When neutral antisite boron on the phosphorus sublattice (site 1 of 6) in AlB₇P₆As₂ (P3m1) (cell size N_atoms = 48) is calculated with GFN1-xTB (tight binding), the density of states within about 0.4 eV of the Fermi energy is 0.073 states/eV per atom.

We ran r²SCAN on Al₂Ni₂TaTiSi₂ (Pmm2) and found that its E_form is -0.33 eV atom⁻¹.

We ran vdW-DF on a (100) slab of Ir₂Hf₂La (I4/mmm) (8.9-Å-thick slab) (remark: doubtful: it includes the strain energy of another functional's geometry) and found that its surface energy σ is 1.77 J/m2.

We ran PBEsol on a neutral missing lanthanum atom in AuNi₄La (P-6m2) (cell size N_atoms = 36) (remark: doubtful: the average over energy may be far from the value at the Fermi level itself, and can even change the other way) and found that its density of states within about 0.4 eV of the Fermi energy is 1.127 states/eV per atom.

We ran r²SCAN on YGe (Pnma) and found that its density of states within about 0.4 eV of the Fermi energy is 0.437 states/eV per atom.

We ran LDA on a (100) slab of Cd₂MgS₂Se (Imm2) (8.3-Å-thick slab) and found that its electron affinity (EA) is 4.45 eV.

When FeYB (P4/nmm) is calculated with r²SCAN, the density of states within about 0.4 eV of the Fermi energy is 0.721 states/eV per atom, the near-EF spin polarization is -35.53 % and the maximum atom-resolved spin moment is 1.278 μ_B.

When a (001) slab of LiPoO₂Br (P2₁/m) (21.5-Å-thick slab) is calculated with r²SCAN, the valence band maximum below the vacuum level is 6.00 eV.

We ran LDA on Ir₈BaP₄ (P-1) and found that its density of states within about 0.4 eV of the Fermi energy is 0.437 states/eV per atom.

When neutral antisite aluminum on the antimony sublattice in AlIn₃As₃Sb (Pmm2) (cell size N_atoms = 32) is calculated with HSE06 (remark: doubtful: the moment doesn't fit the electron count, so bands are partly filled on this k-mesh), the calculated energy gap between occupied and unoccupied states is 0.000 eV, the total spin moment per cell is 1 μ_B and the maximum atom-resolved spin moment is 0.169 μ_B.

When a (10-10) slab of InRuZr₆ (R-3) (7.0-Å-thick slab) is calculated with MACE-MPA-0 (machine-learned potential), the surface energy σ is 1.41 J/m2.

We ran DD-r²SCANH on a neutral Sr vacancy in BaSrNCl (R3m) (28-atom cell) (remark: doubtful) and found that its calculated largest Eg near the Fermi energy is 1.354 eV.

We ran r²SCAN on a (001) slab of CoCaF₄ (I4₁/a) (5.5-Å-thick slab) and found that its total magnetic moment per atom is 0.50 μB per atom.

We ran r²SCAN on the (110) surface of V5Cr3 (P4/mmm) (10.2 Å film) and found that its density of states within about 0.2 eV of the Fermi energy is 1.001 states/eV per atom.

When a copper-for-germanium substitution in A15 Cr₃Ge (substitution level 1/8) is calculated with AM05, the density of states within about 0.4 eV of the Fermi energy is 0.722 states/eV per atom.

We ran HSE06 on PbCO2Cl (C2/m) and found that its calculated largest Eg near the Fermi energy is 4.491 eV and its calculated energy gap between occupied and unoccupied states is 4.491 eV.

We ran r²SCAN+D3(BJ) on neutral antisite aluminum on the gallium sublattice in Al₅GaAs₅Sb (P3m1) (48-atom supercell, referenced to the pure elements) and found that its formation enthalpy is -0.27 eV.

We ran OFR2 on AgZr₄ (I4/mmm) and found that its density of states within about 0.4 eV of the Fermi energy is 1.019 states/eV per atom.

We ran EV93 on Ge substituting for As in Ga3AlP2As2 (P-4m2) (1 in 8) (remark: doubtful) and found that its total spin moment per cell is 0.272 μ_B and its maximum atom-resolved spin moment is 0.061 μ_B.

When a sulfur-for-chlorine substitution in YbH₂O₂Cl (P2₁/m) (substitution level 1/4) is calculated with OFR2, the density of states within about 0.4 eV of the Fermi energy is 0.136 states/eV per atom.

We ran PBEsol on a (100) slab of MnBaAs₂O₈ (C2/m) (8.1-Å-thick slab) (remark: not the ground state) and found that its maximum atom-resolved spin moment is 1.003 μ_B.

When Y2RuIr3Si4 (C222) is calculated with BEEF-vdW, the density of states within about 0.4 eV of the Fermi energy is 0.499 states/eV per atom.

We ran PBEsol+D3(BJ) on neutral antisite tellurium on the cadmium sublattice (site 4 of 4) in ZnCdTe₂ (R3m) (48-atom supercell, referenced to the pure elements) (remark: doubtful: it includes the strain energy of another functional's geometry) and found that its formation enthalpy is 2.04 eV.

When Cd₄MgSe₅ (I-4) is calculated with r²SCAN, the E_form is -0.90 eV atom⁻¹.

When a (010) slab of ZnCd₃S₂Se₂ (Amm2) (10.5-Å-thick slab) is calculated with PBEsol, the electron affinity (EA) is 4.01 eV.

When a (100) slab of Cd₅Se₂Te₃ (Imm2) (9.0-Å-thick slab) is calculated with HSE06, the surface energy σ is 0.25 J/m2.

We ran TPSS on SnHfCd₂Cu₄S₈ (Amm2) (remark: doubtful: it includes the strain energy of another functional's geometry) and found that its mixing energy relative to Cu₂CdSnS₄ and Cu₂CdHfS₄ in the I-42m structure is 0.602 meV atom⁻¹.

We ran HISS on Zn₂CuTi₃ (P4/mmm) and found that its density of states within about 0.4 eV of the Fermi energy is 0.713 states/eV per atom.

When AlB₅N₆ (P3m1) is calculated with evGW@r²SCAN, the calculated largest Eg near the Fermi energy is 5.151 eV and the calculated energy gap between occupied and unoccupied states is 5.151 eV.

We ran DD-r²SCANH on a neutral Bi vacancy in Cs2BiCl5 (I4mm) (32-atom cell) (remark: doubtful) and found that its calculated largest Eg near the Fermi energy is 3.078 eV.

We ran PBEsol on a neutral Ti vacancy (site 3 of 5) in Ti5Pt4NiGe5 (Cm) (45-atom cell, from the pure elements) (remark: doubtful) and found that its formation enthalpy is 4.32 eV.

When Ni₂PtCo₃FeMn (P2/m) is calculated with r²SCAN, the total magnetic moment per atom is 1.73 μB per atom.